anatase titanium(IV) oxide (space group I4_1/amd), Co atom occupying a Ti lattice site (Co_Ti), charge -1, spin 2, about Cs symmetry, nucleus: Ti with 6 O at 1.92 to 1.99 Å, 3.7 Å from the atom with the most spin
functional: PBEsol on HSE06 geometries
remark: hardly checked against measurements for such a metal
A_iso(⁴⁷Ti): -1.03 MHz
A_dip(⁴⁷Ti) (A∥ = A_iso + 2A_dip): -0.40 MHz

second transition state in the aqueous cleavage of the Si-N bond of Si(OH)3-NHSi(OH)3 (a cluster model of silicon nitride) by HO2⁻ (keeping its O-O bond), 3 further explicit waters, etchant at 1 mol/L, associative path; at this point: H transfer
functional: B3LYP-D4/C-PCM
r(Si–N_leaving): 1.918 Å
magnitude of the imaginary wavenumber: 951 cm-1

β-gallium sesquioxide, Li atom occupying a Ga lattice site (Li_Ga), charge -1, spin 1/2, on the Ga site with 4 O at a mean 1.84 Å, about Cs symmetry, nucleus: Ga with 4 O at 1.78 to 1.88 Å, 3.48 Å from the atom with the most spin, mean of 2 alike
functional: HSE06 hybrid DFT
remark: the sign means little, as η is near 1
CQ(⁶⁹Ga): 23.4 MHz
electric field gradient asymmetry parameter: 0.95

five-coordinate site of α-AlF3(01-12), reaction Al* + F* + iPrOH(g) → Al(OiPr)* + HF(g) at a top Al atom (originally bonded to 5 F), periodic surface cell, 1.92 nm² in area
functional: RPBE//r²SCAN+rVV10
remark: not checked against measurements
reaction energy for uptake of the ligand: 0.77 eV

monoclinic HfO2(-111) hydroxylated to 2.3 terminal OH/nm² and 2.3 bridging OH/nm², reaction O-H* + SiH2Me2 → O-SiHMe2* + H2 (first ligand exchange), simulation box cross-sectional area: 1.31 nm2
functional: r²SCAN+rVV10
remark: other bonds change too
ΔZPE‡ relative to the adsorbed pre-reaction complex: -0.13 eV
zero-point energy correction to the transition-state energy relative to the separated reactants: -0.08 eV
ΔZPE (separated reactants → separated products): -0.18 eV

Ta(110) (clean surface), ordered monolayer of the carboxylic acid C8H8O2 (R-COOH → RCOO* + ½ H2, R = benzyl)
functional: rev-vdW-DF2
remark: this kind of calculation missed its lab check; at one density or more, a carboxylate has bent over, and binds through its carbon too
coverage Γ of lowest E per molecule (tested at 3.72, 4.35 and 5.21): 3.72 molecules/nm²

C at the fcc Au Σ5 (210)[001] symmetric tilt GB, lowest-energy site, one solute atom per 0.76 nm²
functional: r2SCAN meta-GGA
shortest C-Au distance from the solute: 2.04 Å
Q_Bader(C solute): -0.35 e
Voronoi volume of the C solute: 13.1 Å³

inward diffusion of O at the Pt(111) surface, the most weakly bound atom of an adsorbed layer of 10.6 O atoms/nm² (5 per cell), with the others left on the surface, from its most stable site on the surface to that up to 2.15 Å deep
functional: BEEF-vdW + harmonic transition-state theory on rescaled rev-vdW-DF2 geometries and vibrations
remark: not checked against measurements; the layer reconstructs the surface, and other reconstructions may be lower
log₁₀[k(200 °C)/s⁻¹]: -4.2
log₁₀[k(300 °C)/s⁻¹]: -1.2
log₁₀[k(400 °C)/s⁻¹]: 1.0

cubic yttrium sesquioxide, Ti atom occupying an Y lattice site (Ti_Y), +2 charge state, spin-1/2, at the Y site with 6 O neighbors at an average distance of 2.28 Å, near-C1 symmetry
functional: r²SCAN on HSE06 geometries
spin population summed over all O atoms: 1.04 electrons
spin population summed over all Ti atoms: -0.02 electrons
spin population summed over all Y atoms: -0.03 electrons

a-InGaZnO (In:Ga:Zn = 2:1:2), random O atom, defectless
functional: r²SCAN with half a core hole
remark: such values missed their lab check; a learned potential made the glass
O K-edge XANES onset at 0.25 Mb (mean of the 3 sites with 2 In and 2 Ga nearest neighbours, broadened by 1 eV, energy scale aligned to the measured ZnO peak): 532.18 eV
O K-edge XAS onset energy averaged over the 5 sites coordinated by 2 In, 1 Ga and 1 Zn (at a cross section of 0.25 Mb, broadened by 1 eV, aligned to the experimental ZnO peak): 531.90 eV
O K-edge XANES onset at 0.25 Mb (mean of the 8 sites with 2 In and 2 Zn nearest neighbours, broadened by 1 eV, energy scale aligned to the measured ZnO peak): 531.65 eV
O K-edge XANES onset at 0.25 Mb (mean of the 7 sites with 3 In and 1 Zn nearest neighbours, broadened by 1 eV, energy scale aligned to the measured ZnO peak): 531.34 eV
O K-edge XAS onset energy averaged over the 6 sites coordinated by 1 In, 1 Ga and 1 Zn (at a cross section of 0.25 Mb, broadened by 1 eV, aligned to the experimental ZnO peak): 531.93 eV
O K-edge XAS onset energy averaged over the 3 sites coordinated by 1 In, 1 Ga and 2 Zn (at a cross section of 0.25 Mb, broadened by 1 eV, aligned to the experimental ZnO peak): 532.02 eV

TiCl4 on Al-terminated Al3Ti(110) with a preadsorbed CH3CH(CH2)CH3 density of 3.6 × 10¹⁴ cm⁻², slab area 1.4 × 10⁻¹⁴ cm² per cell
functional: rev-vdW-DF2
remark: this method missed its lab check on clean surfaces
E_ads (negative if bound): -0.60 eV

Al(CH3)2 on Al3Ta(110) with Al termination and an C precoverage of 8.6 per nm², slab area 1.4 × 10⁻¹⁴ cm² per cell
functional: rev-vdW-DF2
remark: the surface itself rearranges; the layer rearranges into a higher form than its reference, and a lower one may exist; the layer has a lower arrangement that the search missed; may include a further rebuilding of the surface
shortest Al-Al bond length at the adsorbate/surface interface: 2.80 Å
d(C_ads–Al_surf), shortest: 2.10 Å
largest Al-C bond length inside the adsorbate: 2.26 Å
largest C-H bond length inside the adsorbate: 1.11 Å

a-InGaZnO (In:Ga:Zn = 2:3:1), In atom (neighbours O at 2.08, 2.14, 2.16, 2.21, 2.41 and 2.43 Å; nearest metal Ga at 3.08 Å; 5.07 Å from the defect) at an O vacancy with one H 3.4 Å away (charge 0; as H on metal; the missing O was bonded to 2 In and 2 Ga; the metals nearest to the vacant site are In at 2.2 Å, In at 2.3 Å, Zn at 2.4 Å, In at 2.7 Å and Ga at 3.2 Å)
functional: LAK on r²SCAN geometries
remark: not checked against measurements; a learned potential made the glass; the isotropic part lacks core polarization; this form is never the stable one in HSE06
A_iso(¹¹⁵In): 83.0 MHz
principal value of A(¹¹⁵In) with the smallest magnitude: 82.0 MHz
intermediate-magnitude principal value of the ¹¹⁵In hyperfine tensor: 82.0 MHz
strongest principal hyperfine coupling to the indium-115 nucleus: 84.0 MHz

gallium mononitride, Mg–Li complex (Mg_Ga–Li_Ga), charge -1, spin 1, about Cs symmetry, nucleus: N with 3 Ga at 1.96 Å and 1 Li at 2.27 Å, 3.55 Å from the atom with the most spin
functional: r²SCAN on HSE06 geometries
remark: in a test radical the isotropic part was over 25% off the all-electron value
¹⁴N isotropic hyperfine coupling constant: 22.5 MHz
nitrogen-14 anisotropic hyperfine parameter (A∥ − a)/2: 15.8 MHz

an O vacancy near the interface of SiO2 on 4H-SiC(1-100), 1.3 Å into the amorphous SiO2 from interface 1, at a site bonded to 2 Si
functional: TASK
remark: one site in one model; its rebonding leaves an atom further out short of a bond; not converged with the cell's size; the same calculation in HSE06 missed its lab check
U_eff = E(q+1) + E(q−1) − 2E(q) at q = +1: -2.13 eV

fivefold-coordinated site on ScF3(100), ligand transfer F* + AlCl(CH3)2 → Cl* + AlF(CH3)2, which hands Cl to a top Sc atom (originally bonded to 5 F; already with 2 Cl in place of as many F), periodic surface cell, 1.62 nm² in area
functional: rev-vdW-DF2//r²SCAN+rVV10
remark: r2SCAN+rVV10 missed its lab check on barriers; a lower path may exist; other bonds change too; the barrier may be largely the molecule's release from another site
intrinsic barrier from the adsorbed state: 1.52 eV
transition-state energy vs. reactants at infinite separation: -0.45 eV
reverse reaction barrier with the products still adsorbed: 0.79 eV
overall barrier height with desorption, max(Ej − Ei) for state j after state i: 1.73 eV

Os + Tl system (two neutral atoms in free space), spin-polarized (unrestricted), lowest state found
functional: scalar-relativistic r²SCAN
net unpaired electron count at an internuclear distance of 0.5 Å: 1
net unpaired electron count at an internuclear distance of 0.6 Å: 1
net unpaired electron count at an internuclear distance of 0.7 Å: 1
net unpaired electron count at an internuclear distance of 0.8 Å: 1
net unpaired electron count at an internuclear distance of 0.9 Å: 1
net unpaired electron count at an internuclear distance of 1 Å: 1

amorphous indium-zinc oxide (1:3 In:Zn), O atom (bonded to 3 In and 1 Zn at 1.95 to 2.31 Å), undefected host, quenched structure no. 7
functional: LAK on r²SCAN geometries
remark: such values missed their lab check; a learned potential made the glass
¹⁷O C_Q: 2.38 MHz

the gas-phase protolysis Si(CH3)(N(CH3)2)(OCH3)2 + CH3OH → Si(N(CH3)2)(OCH3)3 + CH4
functional: PW6B95-D3(BJ)//ωB97X-D3(BJ)
enthalpy of reaction at 298 K: -118.2 kJ mol⁻¹

disilicon dinitride oxide (space group Cmc2_1), Sb atom occupying a Si lattice site (Sb_Si), total magnetic moment 0 μB for q = +1 and 1 μB for q = 0
functional: r2SCAN meta-GGA
remark: other motions may carry the capture; such barriers missed their lab check, and real ones can be far lower
Marcus barrier height for electron trapping at the defect with charge +1: 0.39 eV

(2×1)-reconstructed Si(100) surface with each dimer atom capped by a single H, band of the C-C stretch of CH bonded to two C and Ru (mixed with the bend of CH bonded to two C and Ru; the 3rd highest in wavenumber of 3 such; 2 modes per cell) at the reacting site after the step Si-H* + Ru(EtCp)(dmpd) → Si-Ru(EtCp)* + Hdmpd (dmpd = 2,4-dimethylpentadienyl), computational cell 1.2 nm² in area
functional: r²SCAN+rVV10
remark: the product may have lower forms
harmonic freq. (intensity-weighted avg.): 1375 cm-1
harmonic wavenumber after deuteration (H → D): 1313 cm-1

magnesium monoxide, Zr atom occupying a Mg lattice site (Zr_Mg), charge +1, spin 1/2, about D4h symmetry, nucleus: O with 1 Zr at 2.10 Å and 5 Mg at 2.13 to 2.17 Å, 2.1 Å from the atom with the most spin, mean of 2 alike
functional: DD-PBE0 on HSE06 geometries
a_iso(¹⁷O): 2.05 MHz
anisotropic ¹⁷O hyperfine coupling constant b (A∥ = a + 2b): -0.65 MHz
¹⁷O quadrupole coupling constant: 1.04 MHz
integrated spin magnetization in the atom's Voronoi volume: 0.003 electrons

a Si dangling bond (backed by three O) with added NH2 near the interface of nitrided SiO2 on Si(001), 5.9 Å into the amorphous SiO2 from interface 1
functional: HSE06 hybrid DFT
remark: one site in one model; the site was built around H, so may be tight; a lower structure may be missing; not checked against measurements
passivation reaction energy (negative if exothermic) exchanging atoms with N2 molecules and H2 molecules at a Fermi level at mid-gap of Si: -2.64 eV
energy of the passivation reaction consuming NH3 and liberating 1/2 H2, for a Fermi level in the middle of the Si gap (negative values exothermic): -1.53 eV

zinc telluride, Cl atom occupying a Te lattice site (Cl_Te), total magnetic moment 1 μB for q = 0 and 0 μB for q = -1
functional: r2SCAN meta-GGA
remark: one charge is never the lowest (negative U); one vibration describes it poorly; such values missed their lab check
HR factor, q = 0, starting at the q = -1 geometry: 44
effective phonon energy ħΩ in charge state 0, along the 0/-1 configuration coordinate: 11 meV
effective phonon energy ħΩ in charge state -1, along the 0/-1 configuration coordinate: 21 meV
photoluminescence linewidth at 0 K for recombination of a valence-band hole with the defect in charge state -1: 0.13 eV